Simulation summary

Calculations on the binding of the C₂H₄NO₂⁻ anion to [Ge(H₂O)₄]²⁺ yielding [Ge(C₂H₅NO₂)(OH)(H₂O)]⁺ + 2 H₂O in water (ligand, in any protonation state: glycinate) with ωB97M-V/SMD//B3LYP-D4 with 12 explicit outer waters (remark: this method missed its lab check; the method's mean absolute error on like measurements is 2.5 log units) yield a log10 of the binding constant at 25 °C of 13.1 and a standard Gibbs energy of reaction at 25 °C of -74.9 kJ/mol.

Calculations on the complexation equilibrium [Pt(C₂O₄)(H₂O)₂](aq) + C₂O₄²⁻(aq) ⇌ [Pt(C₂O₄)₂]²⁻(aq) + 2 H₂O (ligand, in any protonation state: oxalate) with r²SCAN-D4/SMD//B3LYP-D4 with no outer waters (remark: the same calculation in ωB97M-V/SMD missed its lab check; the method's mean absolute error on like measurements is 10.1 log units) yield a log10 of the binding constant at 25 °C of 20.0.

With r²SCAN-D4/SMD//B3LYP-D4 with 12 explicit outer waters, we obtain for the aqueous equilibrium [V(H2O)6]³⁺ + SO4²⁻ ⇌ [V(SO4)(H2O)5]⁺ + H2O (ligand, in any protonation state: sulfate) (remark: the same calculation in ωB97M-V/SMD missed its lab check; the method's mean absolute error on like measurements is 2.9 log units) a log10 of the binding constant at 25 °C of 6.9.

With r²SCAN-D4/SMD//B3LYP-D4 with no outer waters, we obtain for the aqueous equilibrium [GaI(H2O)5]²⁺ + I⁻ ⇌ [GaI2(H2O)4]⁺ + H2O (remark: the same calculation in ωB97M-V/SMD missed its lab check; the method's mean absolute error on like measurements is 10.1 log units) a log10 of the binding constant at 25 °C of 1.9.

With r²SCAN-D4/SMD//B3LYP-D4 with no outer waters, we obtain for the inner-sphere complexation of [InBr(H₂O)₅]²⁺ with Br⁻ in water to give [InBr₂(H₂O)₄]⁺ and H₂O (remark: the same calculation in ωB97M-V/SMD missed its lab check; the method's mean absolute error on like measurements is 10.1 log units) a log10 of the binding constant at 25 °C of 10.9.

With ωB97M-V/SMD//B3LYP-D4 with 12 explicit outer waters, we obtain for the conversion of [Ba(H₂O)₉]²⁺ to the neutral complex [Ba(C₂O₄)(H₂O)₈] in aqueous solution by uptake of C₂O₄²⁻ and loss of H₂O (ligand, in any protonation state: oxalate) (remark: this method missed its lab check; the method's mean absolute error on like measurements is 2.5 log units) a log10 of the binding constant at 25 °C of 2.1 and a standard Gibbs energy of reaction at 25 °C of -12.0 kJ/mol.

Calculations on the binding of the C₆H₈N₃O₂⁻ anion to [Cu(H₂O)₆]²⁺ yielding [Cu(C₆H₈N₃O₂)(H₂O)₄]⁺ + 2 H₂O in water (ligand, in any protonation state: L-histidinate) with ωB97M-V/C-PCM//B3LYP-D4 with no outer waters (remark: the same calculation in ωB97M-V/SMD missed its lab check) yield a log10 of the binding constant at 25 °C of 24.9.

With ωB97M-V/SMD//B3LYP-D4 with no outer waters, we obtain for the aqueous equilibrium [Rh(H2O)6]³⁺ + C3H4N2 ⇌ [Rh(C3H4N2)(H2O)5]³⁺ + H2O (ligand, in any protonation state: pyrazole) (remark: this method missed its lab check; the method's mean absolute error on like measurements is 9.3 log units) a log10 of the binding constant at 25 °C of 9.3 and a standard Gibbs energy of reaction at 25 °C of -53.2 kJ/mol.